DFT results

Sc3Ga2Al3P8 [Cmm2], -0.8% biaxial strain in the (001) plane; HSE06; calculated band gap: 1.62 eV
LaCu5 [F-43m]; PBEsol (remark: without LO-TO splitting); highest Γ-point phonon frequency: 279 cm⁻¹
Y2GaAl4Si [Amm2, #38], ε_biax = -1.5% in the (001) plane; PET-OMat-S (machine-learned potential); mean atomic volume: 19.0 Å³/atom
KAlSe2 [I4/mcm, #140]; HSE06; cell length a: 8.120 Å; lattice constant c: 6.436 Å; density ρ: 3.507 g/cm³; avg. NN distance rNN: 2.615 Å; minimum distance from K to its nearest neighbors: 3.218 Å; longest K bond length in the first coordination shell: 3.461 Å
Na3Mn2BiO6 [C2], +0.75% biaxial strain in the (001) plane; HSE06; calculated band gap: 2.32 eV
Pb3Se4 [C2/m]; PET-OMAD-S (machine-learned potential); lowest zone-center optical phonon frequency (negative if imaginary): 39.10 cm⁻¹
CH3Cl3Sn [Pnma, #62]; LDA; calculated minimum direct band gap: 3.532 eV
Fe3CoSi4 [R3], +3.6% biaxial strain in the (0001) plane; OFR2; magnetic moment per atom: 0.38 μ_B/atom
Ti4ZrSe10 [P-3m1, #164]; rev-vdW-DF2; calculated band gap: 0.00 eV
Fe2Si8As3P5 [P1, #1], 47% unlike-species pairs, P1 ordering; HSE06; formation enthalpy: -0.15 eV/atom
Mg2BeCd3Te6 [P3m1, #156]; HSE06; cell length a: 4.504 Å; lattice constant c: 22.29 Å; density ρ: 4.923 g/cm³; avg. NN distance rNN: 2.724 Å; minimum distance from Mg to its nearest neighbors: 2.774 Å; longest Mg bond length in the first coordination shell: 2.799 Å
LaYSn2Sb2O12 [P31m], +2.25% biaxial strain in the (0001) plane, other dimensions held; r2SCAN; avg. NN distance rNN: 2.080 Å; minimum distance from La to its nearest neighbors: 2.344 Å; longest La bond length in the first coordination shell: 2.344 Å